* TiTl₄Se₄ [No. 14]: r²SCAN+rVV10 cell volume per atom 30.3 Å3/atom
* ReV₂N₂ [No. 139]: r2SCAN cell volume per atom 9.8 Å3/atom
* PbIrCa [No. 62]: r2SCAN formation energy per atom -0.39 eV per atom
* InY₃ [No. 194]: r2SCAN calculated Eg 0.00 eV
* NbTaCN [No. 160], spin polarization neglected: r2SCAN cell volume per atom 11.1 Å3/atom
* MnCsF₄ [No. 55]: r2SCAN formation energy per atom -3.01 eV per atom
* Mn₂CuNaO₆ [No. 63]: r²SCAN+rVV10 formation energy per atom -1.68 eV per atom
* Re6CoB2 [Pbcn]: r2SCAN net spin moment 0.00 μB/atom
* Ti₈HfC [No. 160]: r2SCAN ρ 5.71 g/cm3, cohesive energy Ec 5.32 eV per atom, density of states at the Fermi level 0.83 per eV per atom
* Fe₂LiF₇ [No. 15]: r²SCAN+U ρ 3.10 g/cm3, decomposition energy (negative if stable) 18 meV atom⁻¹
* ZrYbF₆ [No. 225]: r2SCAN net spin moment 0.00 μB/atom
* Si5Te8I2Br2 [P1]: r²SCAN+D4 cell volume per atom 36.9 Å3/atom
* Mg₂B₂O₅ [No. 2]: r²SCAN+rVV10 formation energy per atom -2.89 eV per atom
* ReTiCa₂O₆ [No. 14]: r²SCAN+U net spin moment 0.00 μB/atom
* HgTl₂Te₄ [No. 122]: r²SCAN+rVV10 density of states at the Fermi level 0.022 per eV per atom
* MoTlF₆ [No. 12]: r2SCAN formation energy per atom -2.59 eV per atom